Computed values

According to RPBE on rescaled r2SCAN geometries (VASP), lanthanum replacing gold at the intrinsic stacking fault on the (111) plane in Au (space group Fm$\bar{3}$m, no. 225) (vs. its position in the bulk host) (remark: not checked against measurements) has a relative energy of the site with local hexagonal stacking at a distance of 1.2 Å from the middle of the fault of -0.105 eV and a site energy ΔE in a cubic (ABC) stacking environment, 3.6 Å from the central plane of the planar defect of -0.047 eV. At the HSE06 on r2SCAN geometries (VASP) level, Cu substituting for Cd at the I2 intrinsic stacking fault on (0001) in CdSe (space group P6$_3$mc, no. 186) (-1 charge state, referenced to the corresponding bulk site on the energetically favored side of the polar fault) (remark: not checked against measurements; uncertain by about 0.01 eV from the potential step across the fault) shows an E$_{site}$ at d = 0.4 Å from the fault center (cation-face side, cubic layer) of 0.007 eV, an E$_{site}$ (cubic stacking, 3.1 Å from the fault midplane toward the anion face) of 0.040 eV and a site energy at 4.0 Å from the fault center toward the cation face (hexagonal stacking) of 0.003 eV. According to PBEsol on rescaled r2SCAN geometries (VASP), As on C's site at the intrinsic stacking fault on (111) in C (space group Fd-3m) (charge 0, with its carrier, as in a heavily doped crystal, relative to its site in the bulk) (remark: not checked against measurements) has a relative energy of the site with local hexagonal stacking at a distance of 0.3 Å from the middle of the fault of -0.275 eV and a relative energy of the site with local hexagonal stacking at a distance of 1.8 Å from the middle of the fault of -0.121 eV.